{"formula": "LuNi4B", "sg": "P6/mmm", "xc": "DFT (r2SCAN)", "mean Bader basin volume (Lu) [Å³]": 13.5, "mean Bader basin volume (Ni) [Å³]": 12.4, "mean Bader basin volume (B) [Å³]": 7.6}
{"formula": "Cs₂URu₃O₁₂", "sg": "R3̄m", "xc": "DFT (r2SCAN)", "largest spin moment within a sphere [μB]": 1.14}